{"compound": "TaP (tantalum phosphide)", "space_group": "I41md, no. 109", "system": "+3% isotropic strain within the (100) plane", "method": "MACE-MPA-0 (machine-learned potential)", "energy relative to the unstrained cell [meV/atom]": 29.54, "mean in-plane stress, positive in tension [GPa]": 9.551}
{"compound": "FeGeNi6", "space_group": "P4/mmm, no. 123", "system": "+1.6% strain along [001], no Poisson relaxation", "method": "PBEsol", "energy relative to the unstrained cell [meV/atom]": 2.437, "uniaxial stress, positive in tension [GPa]": 4.540}